DFT results

Compound; Space group; System; Theory; Nearest-neighbor Au-P distance (charge state +1) [Å]; Nearest-neighbor Au-P distance (charge state -1) [Å]
ordered Ga0.75Al0.25P; P-43m; Au at an interstitial site (Au_{i}), ordered alloy; hybrid DFT (HSE06); 2.39; 2.28